DFT results

According to HSE06 with spin-orbit coupling where it matters, averaged at 300 K, over all directions, ZnInGaP4H4 in I-4, tetragonal has an average effective mass of holes with the HSE06 hybrid functional of 0.68 m₀.
At the HSE06 with spin-orbit coupling where it matters, averaged at 300 K, over all directions level, MgBe3Se4 (magnesium beryllium selenide) in Amm2, orthorhombic shows an average effective mass of holes with the HSE06 hybrid functional of 0.66 m₀.
At the HSE06 with spin-orbit coupling where it matters, averaged at 300 K, over all directions level, ordered AgSn0.25Ge0.75PH3I2Br in P1, triclinic (carriers: holes) shows an average effective mass of holes with the HSE06 hybrid functional of 0.53 m₀.
According to HSE06 with spin-orbit coupling where it matters, averaged at 300 K, over all directions, ordered ZnBeSe1.5S0.5 in Pmn21, orthorhombic (carriers: holes) has an average effective mass of holes with the HSE06 hybrid functional of 0.59 m₀.